PBEsol run on Q³ α-cristobalite SiO2(101) surface (4.9 SiOH nm⁻²), band of the rock of CH2 bonded to C and N (mixed with the skeletal bend at CH2 bonded to two C; the 4th highest in wavenumber of 4 such; one mode per cell) at the reacting site after the step O-H* + SiMe3(NC4H8) → O-SiMe2(NC4H8)* + CH4, A_cell = 1.6 nm² (remark: such values missed their lab check in r2SCAN+rVV10; the product may have lower forms) finished: harmonic vibrational wavenumber ν̃ = 623 cm-1